r2SCAN meta-GGA predicts that hexagonal HfRh3Ge2 in P63/mmc has a density of 11.56 g/cm³, a decomposition energy (negative if stable) of 9 meV atom⁻¹, a cohesion energy of 5.86 eV per atom and a DOS at EF of 0.26 per eV per atom.
r2SCAN meta-GGA gives orthorhombic Sr2Ti3O8 in Cmmm a density of 4.89 g/cm³ and a cohesion energy of 6.49 eV per atom.
r2SCAN meta-GGA gives tetragonal Ga2SiSe in I-42d a density of 4.42 g/cm³, a decomposition energy (negative if stable) of 37 meV atom⁻¹ and a cohesion energy of 3.53 eV per atom.
r2SCAN meta-GGA gives cubic ThO in Fm-3m a density of 12.55 g/cm³, a decomposition energy (negative if stable) of 336 meV atom⁻¹, a cohesion energy of 7.20 eV per atom and a DOS at EF of 0.39 per eV per atom.
r2SCAN meta-GGA gives HoMn6Sn6 in P6/mmm a density of 8.02 g/cm³, a decomposition energy (negative if stable) of 2 meV atom⁻¹ and a DOS at EF of 0.52 per eV per atom.
r2SCAN meta-GGA gives orthorhombic La3AsS2 in Immm a density of 5.69 g/cm³, a decomposition energy (negative if stable) of -2 meV atom⁻¹ and a DOS at EF of 0.44 per eV per atom.
r2SCAN meta-GGA gives Sc3RuSi3 in C2/m a density of 4.36 g/cm³, a decomposition energy (negative if stable) of 9 meV atom⁻¹, a cohesion energy of 5.54 eV per atom and a DOS at EF of 0.42 per eV per atom.
r²SCAN+rVV10 predicts that orthorhombic ScTe2 in Immm has a density of 6.15 g/cm³, a decomposition energy (negative if stable) of 56 meV atom⁻¹, a cohesion energy of 4.22 eV per atom and a DOS at EF of 0.28 per eV per atom.
r2SCAN meta-GGA gives rhombohedral Hf2MoAl3 in R-3m a density of 8.47 g/cm³, a decomposition energy (negative if stable) of -7 meV atom⁻¹, a cohesion energy of 5.31 eV per atom and a DOS at EF of 0.61 per eV per atom.
r²SCAN+rVV10 gives Ag3TiTe4 in Cmmm a density of 7.45 g/cm³, a decomposition energy (negative if stable) of 108 meV atom⁻¹, a cohesion energy of 3.30 eV per atom and a DOS at EF of 0.36 per eV per atom.
r2SCAN meta-GGA predicts that ε-Ag3Sn has a density of 9.76 g/cm³, a decomposition energy (negative if stable) of 19 meV atom⁻¹, a cohesion energy of 2.95 eV per atom and a DOS at EF of 0.26 per eV per atom. Measurements on it find a density of 9.83 g/cm³ (aged filings).
r2SCAN meta-GGA predicts that orthorhombic K2CdO2 in Pbcn has a density of 3.88 g/cm³, a decomposition energy (negative if stable) of -22 meV atom⁻¹ and a cohesion energy of 2.99 eV per atom.
r²SCAN+U predicts that monoclinic Li4Co3Ti3Nb2O16 in Cm has a density of 4.42 g/cm³ and a decomposition energy (negative if stable) of 28 meV atom⁻¹.
r2SCAN meta-GGA predicts that MgPd2Sn2 in P-3m1 has a density of 8.00 g/cm³, a decomposition energy (negative if stable) of 10 meV atom⁻¹, a cohesion energy of 3.83 eV per atom and a DOS at EF of 0.19 per eV per atom.
HSE06 hybrid DFT predicts that orthorhombic ordered Sn0.875Ge0.125O2 in Immm has a density of 6.88 g/cm³ and a decomposition energy (negative if stable) of 20 meV atom⁻¹.
r2SCAN meta-GGA predicts that tetragonal K2HgSnSe4 in I-42m has a density of 5.10 g/cm³, a decomposition energy (negative if stable) of -12 meV atom⁻¹ and a cohesion energy of 2.81 eV per atom. Experiment gives K2HgSnSe4 (tetragonal) a density of 5.237 g/cm³ (203 K, X-ray density).
r²SCAN+rVV10 predicts that KBO2 in R-3c has a density of 2.48 g/cm³, a decomposition energy (negative if stable) of -48 meV atom⁻¹ and a cohesion energy of 5.71 eV per atom. When KBO2 (R-3c) is measured, the density is 2.3 g/cm³ (298 K).
r²SCAN+rVV10 predicts that HgCdO2 in C2/m has a density of 9.49 g/cm³, a decomposition energy (negative if stable) of -14 meV atom⁻¹ and a cohesion energy of 2.81 eV per atom.
r2SCAN meta-GGA predicts that monoclinic AgCdGaTe3 in Cc has a density of 5.78 g/cm³, a decomposition energy (negative if stable) of 15 meV atom⁻¹ and a cohesion energy of 2.67 eV per atom.
r²SCAN+rVV10 predicts that orthorhombic FeB2 in Pnma has a density of 6.08 g/cm³, a decomposition energy (negative if stable) of 32 meV atom⁻¹ and a cohesion energy of 5.98 eV per atom.
r2SCAN meta-GGA predicts that rhombohedral Y3Pd4 in R-3 has a density of 7.97 g/cm³, a decomposition energy (negative if stable) of -8 meV atom⁻¹, a cohesion energy of 5.05 eV per atom and a DOS at EF of 0.39 per eV per atom.
r2SCAN meta-GGA predicts that tetragonal TbZnSbO in P4/nmm has a density of 7.68 g/cm³ and a decomposition energy (negative if stable) of 6 meV atom⁻¹.
r²SCAN+rVV10 gives monoclinic Nd(OH)2F in P21/m a density of 5.18 g/cm³ and a decomposition energy (negative if stable) of -5 meV atom⁻¹.
r2SCAN meta-GGA gives monoclinic Ba3LaO4 in C2/m a density of 6.31 g/cm³, a decomposition energy (negative if stable) of 26 meV atom⁻¹ and a DOS at EF of 0.22 per eV per atom.
r2SCAN meta-GGA predicts that Lu2C in R-3m has a density of 9.75 g/cm³, a decomposition energy (negative if stable) of -92 meV atom⁻¹, a cohesion energy of 5.91 eV per atom and a DOS at EF of 0.43 per eV per atom.
r²SCAN+rVV10 predicts that trigonal Pd25Ge9 in P-3 has a density of 11.03 g/cm³, a decomposition energy (negative if stable) of 12 meV atom⁻¹, a cohesion energy of 4.80 eV per atom and a DOS at EF of 0.38 per eV per atom.
r²SCAN+U predicts that triclinic CuSnF6 in P-1 has a density of 4.68 g/cm³ and a decomposition energy (negative if stable) of -50 meV atom⁻¹.
r2SCAN meta-GGA predicts that monoclinic Ba3TiNb4O15 in Pc has a density of 5.57 g/cm³, a decomposition energy (negative if stable) of 14 meV atom⁻¹ and a cohesion energy of 6.61 eV per atom.
r2SCAN meta-GGA predicts that orthorhombic Ce2Pt8P in Amm2 has a density of 15.38 g/cm³, a decomposition energy (negative if stable) of -48 meV atom⁻¹, a cohesion energy of 6.15 eV per atom and a DOS at EF of 0.68 per eV per atom.
r2SCAN meta-GGA predicts that thenardite-type Ag2SO4 has a density of 5.40 g/cm³, a decomposition energy (negative if stable) of -38 meV atom⁻¹ and a cohesion energy of 3.85 eV per atom. As measured, Ag2SO4 (Fddd) has a density of 5.45 g/cm³ (orthorhombic, 302.4 K).
r²SCAN+U gives tetragonal ScTiVO4 in P41 a density of 4.23 g/cm³.
r2SCAN meta-GGA gives monoclinic Ba2TiOF6 in Cc a density of 4.89 g/cm³, a decomposition energy (negative if stable) of 7 meV atom⁻¹ and a cohesion energy of 5.67 eV per atom.